formula; system; functional; remark; result
bare (100) face of TiN; "reaction [C11H19O2]* + Ru(tmm)(CO)3 → [C11H19O2]Ru(tmm)(CO)2* + CO (Ru(tmm)(CO)3 = tricarbonyl(trimethylenemethane)ruthenium) at a full inhibitor layer of 2,2,6,6-tetramethyl-3,5-heptanedione (enol) (bound by Hthd → C11H19O2* + ½ H2; 1.7 per nm²), 1.78 nm² supercell, gas pressure 10 Pa"; transition-state theory on rev-vdW-DF2//r2SCAN+rVV10; "not checked against measurements; from a constrained structure, not a true saddle; the final products' energy is unknown; with estimated vibrations"; "log10 of the net turnover frequency in s⁻¹ at 150 °C, neglecting competing reactions -52.3; log10 of the net turnover frequency in s⁻¹ at 250 °C, neglecting competing reactions -42.8; log10 of the net turnover frequency in s⁻¹ at 350 °C, neglecting competing reactions -36.3"
amorphous HfO2 with 6.7 OH per nm², carrying the product of O-H* + Ru(cymene)(chd) → O-Ru(cymene)(chd·H)*; reaction Ru(cymene)(chd·H)* + H2 → RuH(cymene)* + chd·H2, 1.19 nm² cell, gas at 10 Pa; transition-state theory on ωB97M-V//r2SCAN+rVV10; "not checked against measurements; a lower path may exist; an unconfirmed saddle; one patch of a glass that a learned potential made; with estimated vibrations"; "log10 of the net turnover frequency in s⁻¹ at 150 °C, neglecting competing reactions -13.1; log10 of the net turnover frequency in s⁻¹ at 250 °C, neglecting competing reactions -10.0; log10 of the net turnover frequency in s⁻¹ at 350 °C, neglecting competing reactions -8.0; log10 of the net turnover frequency in s⁻¹ at 450 °C, neglecting competing reactions -6.5"
bare Cu(111); "reaction [C5H4N]* + HfCp2Me2 → Me* + [C5H4N]Hf(C5H5)2Me* (HfCp2Me2 = bis(cyclopentadienyl)dimethylhafnium) at a full inhibitor layer of pyridine (bound by pyridine → C5H4N* + ½ H2; 4.7 per nm²), 1.48 nm² cell, gas at 10 Pa"; transition-state theory on rev-vdW-DF2//r2SCAN+rVV10; "not checked against measurements; from a constrained structure, not a true saddle; the final products' energy is unknown; with estimated vibrations"; "log10 of the net turnover frequency in s⁻¹ at 150 °C, neglecting competing reactions -59.1; log10 of the net turnover frequency in s⁻¹ at 250 °C, neglecting competing reactions -48.2; log10 of the net turnover frequency in s⁻¹ at 350 °C, neglecting competing reactions -40.7"
bare Ru(0001) slab; "reaction Hf(MeCp)2Me2 → C14H19Hf* + H* (by C-H scission; Hf(MeCp)2Me2 = dimethylbis(methylcyclopentadienyl)hafnium) at a full inhibitor layer of aniline (bound by aniline → C6H6N* + ½ H2; 1.9 per nm²), 1.57 nm² supercell, gas pressure 10 Pa"; transition-state theory on rev-vdW-DF2//r2SCAN+rVV10; "not checked against measurements; assumes that the H is carried off; with estimated vibrations"; "log10 of the net turnover frequency in s⁻¹ at 150 °C, neglecting competing reactions 3.9; log10 of the net turnover frequency in s⁻¹ at 250 °C, neglecting competing reactions 2.9; log10 of the net turnover frequency in s⁻¹ at 350 °C, neglecting competing reactions 1.9"